Calculated properties

Compound	Case	Theory	Effective coordination number of thulium	Mean interatomic distance from Tm to its bonded neighbors [Å]	Effective coordination number of hafnium	Mean interatomic distance from Hf to its bonded neighbors [Å]	Effective coordination number of zirconium	Mean interatomic distance from Zr to its bonded neighbors [Å]
tetragonal (P42/nmc) Hf0.5Zr0.5O2 with Tm on 6.25% of the cation sites and compensating vacancies on 1.56% of the O sites	stress-free, one quasi-random Hf15Zr15Tm2O63 cell	r2SCAN+rVV10	7.7	2.298	6.6	2.138	6.9	2.162